DFT results

Task: estimate the r2SCAN+rVV10 result for Rb5AuBi2 [R-3m, no. 166].
Answer: average Bader volume of Rb 32.9 Å^3, average Bader volume of Au 41.4 Å^3 and average Bader volume of Bi 63.6 Å^3

Task: estimate the r²SCAN result for SrMg5Au2 [Immm].
Answer: ratio of absorption cross-section to particle volume for a small sphere suspended in water at wavelengths of 400 to 700 nm 21 μm²/μm³ and ratio of absorption cross-section to particle volume for a small sphere suspended in water at wavelengths of 700 to 1350 nm 3.7 μm²/μm³

Q: What does r2SCAN+rVV10 give for NiHfSnS3 [Cmcm, no. 63]?
A: The ΔE_f is -1.03 eV per atom.

Q: What does r²SCAN give for LaPtIn [P-62m, no. 189]?
A: The occupation n_5d per La atom is 2.1, the centroid of the occupied La 5d PDOS (E_F = 0) is -2.55 eV, the occupation n_4f per La atom is 0.2, the centroid of the occupied La 4f PDOS (E_F = 0) is -1.92 eV, the occupation n_5d per Pt atom is 8.9 and the centroid of the occupied Pt 5d PDOS (E_F = 0) is -3.30 eV.

Q: What does r²SCAN give for BiPtSe [P3m1, no. 156]?
A: The interband ε_2 at 3 eV is 13 and the interband ε_2 at 5 eV is 7.4.

Q: What does r²SCAN give for TiPt9Al2 [P4/mmm, no. 123]?
A: The Ti 3d projected DOS at the Fermi level (states/eV per Ti atom) is 0.16, the Pt 5d projected DOS at the Fermi level (states/eV per Pt atom) is 0.65 and the Al 3p projected DOS at the Fermi level (states/eV per Al atom) is 0.069.

Task: estimate the r²SCAN result for Th4SeS3 [Cmmm, no. 65].
Answer: NN Th–S separation 2.83 angstrom and NN Th–Se separation 2.95 angstrom

Q: What does r²SCAN give for Ba2CaMg3F12 [R-3m, no. 166]?
A: The elastic constant C11 is 110 GPa, the elastic constant C12 is 57.7 GPa, the elastic constant C13 is 45.2 GPa, the elastic constant C33 is 110 GPa, the elastic constant C44 is 24.0 GPa and the elastic constant C14 is 0.1 GPa.